| compound | case | functional | remark | result |
|---|---|---|---|---|
| amorphous In-Zn oxide (In:Zn = 1:1) | O atom (bonded to 1 In and 2 Zn at 1.92 to 2.06 Å), defect-free, quenched sample 7 | LAK on r2SCAN geometries | such values missed their lab check; a learned potential made the glass | ¹⁷O quadrupole coupling C_Q (eQV_zz/h) 3.23 MHz |
| AlI2* on Al-terminated NiAl(100) | - | optB88-vdW//rev-vdW-DF2 | the same calculation in rev-vdW-DF2 missed its lab check; an adsorbate has partly split; some starts fell apart, so it may be short-lived | formation energy with Al(s), HI(g) and H2(g) as reference states -4.15 eV |